Calculated properties

| formula | space group | case | method | remark | result |
|---|---|---|---|---|---|
| Ba5Bi2OTe | P4/mmm | electrons | HSE06 with spin–orbit coupling | - | Seebeck coefficient at 300 K (doping 1e+18 per cm³) -322 μV/K; Seebeck coefficient at 300 K (doping 1e+19 per cm³) -147 μV/K; Seebeck coefficient at 300 K (doping 1e+20 per cm³) -46 μV/K |
| Al5C3N | P6_3/mmc, No. 194 | substitutional B impurity at the C site, Wyckoff site 2a, (x, y, z) = (0, 0, 0), atomic chemical potentials minimizing the defect formation energy | r2SCAN with HSE06 band edges | further charges may be stable | formation energy with Fermi level in mid gap 0.36 eV |
| AgCoRhF6 | P312, No. 149 | - | r2SCAN+U | - | rms displacement at 298 K (Ag, c) 0.107 Å; rms displacement at 298 K (Ag, perpendicular to c) 0.125 Å; rms displacement at 298 K (Co, c) 0.140 Å; rms displacement at 298 K (Co, perpendicular to c) 0.096 Å; rms displacement at 298 K (Rh, c) 0.120 Å; rms displacement at 298 K (Rh, perpendicular to c) 0.091 Å |
| PuPt4Au | F-43m, No. 216 | 197Au Mössbauer spectroscopy | DFT (r2SCAN) | - | quadrupole splitting (Au) -0.15 mm/s; field gradient Vzz (Au) -1.38 ×10²¹ V/m²; field gradient's asymmetry (Au) 0.00 |
| C3H12NNaO8P2 | P-1 | S on O's site, site 2i at 0.36 0.3 0.97, in equilibrium with the phases into which the crystal would decompose | r2SCAN+rVV10 with HSE06 band edges | further charges may be stable | formation energy with Fermi level at valence band top (charge 0) 0.41 eV |
| brownmillerite Sr2ScGaO5 | - | substitutional Mg impurity at the Sc site, at the allowed chemical potentials that minimize its formation energy | r2SCAN with HSE06 band edges | further charges may be stable | formation energy with Fermi level at valence band top (charge 0) 1.04 eV |
| Y2Au2Sn3 | Cmcm, No. 63 | - | DFT (r2SCAN) | - | field gradient Vzz (Au) 18.5 ×10²¹ V/m²; field gradient's asymmetry (Au) 0.21; quadrupole coupling size (Au) 244 MHz; highest NQR line (Au) 123 MHz |
| V2O2(CN2) | P-3m1, No. 164 | - | r2SCAN with spin–orbit coupling | - | magnetic anisotropy constant -0.25 MJ/m³; magnetic anisotropy energy -0.056 meV per magnetic atom |
| Sc3Ir2Zn | P4/mmm, No. 123 | 193Ir Mössbauer spectroscopy | DFT (r2SCAN) | - | quadrupole splitting (Ir) -0.30 mm/s; field gradient Vzz (Ir) -1.93 ×10²¹ V/m²; field gradient's asymmetry (Ir) 0.00 |
| Rb6Co3Cl14 | P1, No. 1 | - | r2SCAN+U+rVV10 | - | magnetisation 0.085 T |
| ScTiSb | I4/mmm | - | DFT (r2SCAN) | - | Curie Weiss temperature -118 K |
| MnPtI6 | P-31m | - | r2SCAN with spin–orbit coupling | - | orbital moments (spins along c, Mn) 0.037 μB; orbital moments (spins along [1 −1 0], Mn) 0.026 μB |
| Ag2MgSiS4 | I-42m | - | GW (G₀W₀@r2SCAN) | - | theoretical band gap 3.09 eV |
| Pd8PtBi2 | Immm, No. 71 | - | DFT (r2SCAN) | - | field gradient Vzz (Pt) 2.35 ×10²¹ V/m²; field gradient's asymmetry (Pt) 0.06 |
| LaScS3 | Pnma, No. 62 | - | r2SCAN with spin–orbit coupling | - | undoped conductivity over relaxation time (a, 900 K) 1.9e-05 ×10¹⁸ per Ω m s; undoped conductivity over relaxation time (b, 900 K) 2.7e-05 ×10¹⁸ per Ω m s; undoped conductivity over relaxation time (c, 900 K) 1.4e-05 ×10¹⁸ per Ω m s |
| film of hexagonal Pd2Si(10-10) on tetragonal YSi2(103) | - | - | r2SCAN+rVV10 | - | work of separation 2.35 J/m²; shortest distance across 2.28 Å; contact potential 0.47 eV |